DFT results

Crystal; Space group; Method; Incompressibility [GPa]; experiment
orthorhombic Ba₂Ge; Pnma, orthorhombic; DFT-r2SCAN; 24; -
hexagonal Sc₃InN₂; P6₃/mmc, hexagonal; DFT-r2SCAN; 130; -
hexagonal Ca₄Au₅Ge₃; P6̄m2, hexagonal; DFT-r2SCAN; 68; -
monoclinic Sc₃Ga₃Al; C2/m, monoclinic; DFT-r2SCAN; 87; -
hexagonal Hf₅Sb₄; P6₃/mcm, hexagonal; DFT-r2SCAN; 118; -
tetragonal AgCu₂AsTe₄; I4̄2m, tetragonal; r2SCAN+rVV10; 56; -
tetragonal Ca₂Ru₅Ga₉; I4/mmm, tetragonal; DFT-r2SCAN; 136; -
La6In2O; Fm-3m; DFT-PBEsol; 44; -
AuCu3-type YPt₃; -; DFT-PBEsol; 196; -
hexagonal calcia (CaO); P6₃/mmc, hexagonal; r2SCAN+rVV10; 96; CaO (rocksalt, Fm-3m): bulk modulus 105.9 GPa
tetragonal Dy₃MgMn₄Si₄; P4mm, tetragonal; DFT-r2SCAN; 81; -
trigonal indium tellurate (In₂TeO₆); P321, trigonal; DFT-r2SCAN; 165; -